DFT results

Pt2Te3 (#166), geometry optimized at the r²SCAN level | LAK + Boltzmann transport with a constant mean free path (remark: the same calculation in r2SCAN missed its lab check; without dispersion, so weakly bound layers or chains may lie too far apart; so anisotropic that a polycrystal's value can lie far from the mean) | apparent Hall density at T = 295 K based on the magnitude of the average RH: 0.820 ×10²² cm⁻³ | ratio of Hall mobility to mean free path (in nm) at 295 K: 2.39 cm²/Vs
TaIr (Pmma), r2SCAN structure, axes b < c < a | PBEsol + Boltzmann transport with a constant mean free path (remark: the same calculation in r2SCAN missed its lab check) | apparent Hall density at T = 295 K based on the magnitude of the average RH: 11.9 ×10²² cm⁻³ | ratio of Hall mobility to mean free path (in nm) at 295 K: 0.596 cm²/Vs
PdHf2H2 (#139), geometry optimized at the r²SCAN level | LAK + Boltzmann transport with a constant mean free path (remark: the same calculation in r2SCAN missed its lab check) | apparent Hall density at T = 295 K based on the magnitude of the average RH: 7.90 ×10²² cm⁻³ | ratio of Hall mobility to mean free path (in nm) at 295 K: 0.929 cm²/Vs
Ag2LaSi2 (#139), geometry optimized at the r²SCAN level | r2SCAN with spin–orbit coupling + Boltzmann transport with a constant mean free path (remark: the same calculation in r2SCAN missed its lab check) | apparent Hall density at T = 295 K based on the magnitude of the average RH: 1.57 ×10²² cm⁻³ | ratio of Hall mobility to mean free path (in nm) at 295 K: 1.93 cm²/Vs
Sn3Ca (#221), geometry optimized at the r²SCAN level | LAK + Boltzmann transport with a constant mean free path (remark: the same calculation in r2SCAN missed its lab check; the lattice has imaginary phonons at 295 K in one or more functionals) | apparent Hall density at T = 295 K based on the magnitude of the average RH: 2.17 ×10²² cm⁻³ | ratio of Hall mobility to mean free path (in nm) at 295 K: 1.58 cm²/Vs
Tl5Sr3 (#63), r²SCAN geometry, b < a < c setting | r2SCAN with spin–orbit coupling + Boltzmann transport with a constant mean free path (remark: the same calculation in r2SCAN missed its lab check) | apparent Hall density at T = 295 K based on the magnitude of the average RH: 1.77 ×10²² cm⁻³ | ratio of Hall mobility to mean free path (in nm) at 295 K: 0.834 cm²/Vs
PbHgNa2 (#63), r²SCAN geometry, cell setting with c < b < a | LAK + Boltzmann transport with a constant mean free path (remark: the same calculation in r2SCAN missed its lab check; so anisotropic that a polycrystal's value can lie far from the mean) | apparent Hall density at T = 295 K based on the magnitude of the average RH: 0.0724 ×10²² cm⁻³ | ratio of Hall mobility to mean free path (in nm) at 295 K: 9.45 cm²/Vs
InAu2Zr2 (#127), geometry optimized at the r²SCAN level | HSE06 + Boltzmann transport with a constant mean free path (remark: the same calculation in r2SCAN missed its lab check; so anisotropic that a polycrystal's value can lie far from the mean) | apparent Hall density at T = 295 K based on the magnitude of the average RH: 5.72 ×10²² cm⁻³ | ratio of Hall mobility to mean free path (in nm) at 295 K: 0.564 cm²/Vs
Ni12SrB6 (#166), geometry optimized at the r²SCAN level | PBEsol + Boltzmann transport with a constant mean free path (remark: the same calculation in r2SCAN missed its lab check) | apparent Hall density at T = 295 K based on the magnitude of the average RH: 6.35 ×10²² cm⁻³ | ratio of Hall mobility to mean free path (in nm) at 295 K: 0.691 cm²/Vs
Pd4Nb5As4 (#87), geometry optimized at the r²SCAN level | r2SCAN with spin–orbit coupling + Boltzmann transport with a constant mean free path (remark: the same calculation in r2SCAN missed its lab check) | apparent Hall density at T = 295 K based on the magnitude of the average RH: 1.65 ×10²² cm⁻³ | ratio of Hall mobility to mean free path (in nm) at 295 K: 1.45 cm²/Vs
Pt9Sc5Si7 (#174), geometry optimized at the r²SCAN level | HSE06 + Boltzmann transport with a constant mean free path (remark: the same calculation in r2SCAN missed its lab check; so anisotropic that a polycrystal's value can lie far from the mean) | apparent Hall density at T = 295 K based on the magnitude of the average RH: 0.443 ×10²² cm⁻³ | ratio of Hall mobility to mean free path (in nm) at 295 K: 1.99 cm²/Vs
IrSrP (#198), geometry optimized at the r²SCAN level | HSE06 + Boltzmann transport with a constant mean free path (remark: the same calculation in r2SCAN missed its lab check) | apparent Hall density at T = 295 K based on the magnitude of the average RH: 0.633 ×10²² cm⁻³ | ratio of Hall mobility to mean free path (in nm) at 295 K: 2.58 cm²/Vs
LaOs4As12 (Im-3), r2SCAN structure | PBEsol + Boltzmann transport with a constant mean free path (remark: the same calculation in r2SCAN missed its lab check) | apparent Hall density at T = 295 K based on the magnitude of the average RH: 0.402 ×10²² cm⁻³ | ratio of Hall mobility to mean free path (in nm) at 295 K: 5.06 cm²/Vs
Pt5MgAs (#123), geometry optimized at the r²SCAN level | HSE06 + Boltzmann transport with a constant mean free path (remark: the same calculation in r2SCAN missed its lab check) | apparent Hall density at T = 295 K based on the magnitude of the average RH: 1.63 ×10²² cm⁻³ | ratio of Hall mobility to mean free path (in nm) at 295 K: 2.21 cm²/Vs
CsCl-type TlLa, geometry optimized at the r²SCAN level | PBEsol + Boltzmann transport with a constant mean free path (remark: the same calculation in r2SCAN missed its lab check; the mean Hall coefficient's sign depends on the scattering that is assumed) | apparent Hall density at T = 295 K based on the magnitude of the average RH: 29.4 ×10²² cm⁻³ | ratio of Hall mobility to mean free path (in nm) at 295 K: 0.0956 cm²/Vs
Chevrel-phase Mo6LaS8, geometry optimized at the r²SCAN level | r2SCAN with spin–orbit coupling + Boltzmann transport with a constant mean free path (remark: the same calculation in r2SCAN missed its lab check; so anisotropic that a polycrystal's value can lie far from the mean) | apparent Hall density at T = 295 K based on the magnitude of the average RH: 0.441 ×10²² cm⁻³ | ratio of Hall mobility to mean free path (in nm) at 295 K: 2.83 cm²/Vs